Calculated properties

## amorphous SiO2 with 4.1 OH per nm², reaction OH* + triazole → C2H2N3* + H2O (triazole = 1,2,4-triazole), 1.45 nm² cell, gas at 10 Pa
transition-state theory on HSE06-D3(BJ)//r2SCAN+rVV10 results
remark: not checked against measurements; one patch of a glass that a learned potential made; the slab has a lower form
−kB d ln k_des/d(1/T) of the gaseous product at 250 °C: 0.63 eV
log10 of the first-order rate constant for desorption of the gaseous product in s⁻¹ at 250 °C: 9.2